DFT results

r²SCAN+rVV10 predicts that a-Si–Te–O (24.7 at.% Si, 8.7 at.% Te and 66.7 at.% O) (remark: a learned potential made the glass) has a mean Born effective charge (BEC) on oxygen atoms of -1.78 e, a mean Born effective charge (BEC) on silicon atoms of 3.45 e and a mean Born effective charge (BEC) on tellurium atoms of 3.83 e.